With r2SCAN+rVV10, we obtain for the (100) surface plane of Ca3HgO4 (Pmmn) a surface formation energy of 0.75 J m-2.
With r2SCAN, we obtain for Ti2W2C3 (C2/m) an average volume per atom of 11.2 A^3/atom.
Calculations on La4SnTe3 (P2/c) with r2SCAN yield an E_f of -1.66 eV atom⁻¹.
With r2SCAN+U, we obtain for ZnNi9O10 (P-1) a net magnetic moment μ of 0.10 μ_B/atom.
Calculations on D022 VAl3 (I4/mmm) with r2SCAN, with independent particles yield a film extinction coefficient at 193 nm of 3.26, a film refractive index at 193 nm of 1.09 and a layer thickness d (OD = 3, λ = 193 nm) of 33 nm.
With r2SCAN with spin-orbit coupling, by independent particles and with the shift to HSE06's gap, at 589 nm, we obtain for AgBiW2O8 (C2/m) (gap: HSE06, wavelength: 589, thickness: 500) an index of refraction at λ = 589 nm with spin–orbit interaction (if hν is below the direct bandgap) of 2.38 and a birefringence at 589 nm (if below the direct band gap, with SOC) of 0.135.
With TASK, we obtain for CuAlTeS (I212121) a theoretical min. direct gap minus Eg (TASK mGGA) of 0.00 eV.
Calculations on TmAgW2O8 (C2/m) with HSE06 (remark: 4f levels left out) yield a theoretical smallest direct gap of 4.51 eV.